Simulation summary

compound	space group	system	theory	remark	result	measured
Li2 O3 Ta1	C2/m	neutral O vacancy (site 1 of 2), 36-atom cell	HSE06	-	calculated maximum gap around the Fermi energy 2.631 eV; calculated HOMO-LUMO energy gap ΔEHL 1.325 eV	-
ordered ScAl0.5In0.5Se3	Cm	-	rev-vdW-DF2	doubtful: the cell and its end members may not have kept one structure	mixing energy relative to ScInSe3 and ScAlSe3 in the Cmc21 structure 7.217 meV/atom	-
Ca1 La2 O6 Ru1	P21/c	-	EV93	-	maximum atom-resolved spin moment 1.498 Bohr magnetons	-
Co7 Ga6 Hf2 Ni1	Fmm2	-	PBEsol	-	reflectance R at λ = 589 nm 51.16 %; optical constant n at 589 nm 3.418; extinction coefficient κ (λ = 589 nm) 2.912; optical constant n at 193 nm 1.942; extinction coefficient κ (λ = 193 nm) 2.360	-
geikielite (MgTiO3)	-	-	MS1	-	calculated maximum gap around the Fermi energy 4.146 eV; calculated HOMO-LUMO energy gap ΔEHL 4.146 eV	band gap = 3.7 eV (geikielite)
B2 Co3 Zr1	P6/mmm	Ga atom occupying a B lattice site, 1 in 12	vdW-DF-cx	-	D(E) averaged from about 0.4 eV below to about 0.4 eV above EF 0.551 states/eV per atom	-
Ge2 La1 Pd1 Si1	I4mm	-	PBEsol	-	lowest zone-centre optic mode frequency (negative when imaginary) 98.83 cm⁻¹	-
SnSiGe2	Pmm2	Pb substituting for Sn (site 3 of 3), 12.5% Pb	HISS	-	calculated maximum gap around the Fermi energy 0.599 eV; calculated HOMO-LUMO energy gap ΔEHL 0.599 eV	-
Mg2CdHg4Te7	Cm	neutral Hg vacancy (site 1 of 4), 42-atom cell, from the pure elements	HSE06	doubtful: it includes the strain energy of another functional's geometry	energy of formation 2.53 eV	-
Hf5Rh4Zn	P4/mmm	(101) surface, 12.9 Å film	HISS	doubtful: it includes the strain energy of another functional's geometry	surface energy 2.31 J/m²	-
Ga1 Ge1 Mn1	P4/nmm	Zn atom occupying a Ge lattice site, 1 in 8	PBEsol	-	D(E) averaged from about 0.4 eV below to about 0.4 eV above EF 0.485 states/eV per atom; spin polarisation in the vicinity of the Fermi level -26.79 %; total spin moment per cell 14.91 Bohr magnetons; maximum atom-resolved spin moment 1.975 Bohr magnetons	-
Ga3 Rh2 Ru1 Sc3	P-62m	-	HSE06	doubtful: it includes the strain energy of another functional's geometry	formation energy -0.92 eV/atom	-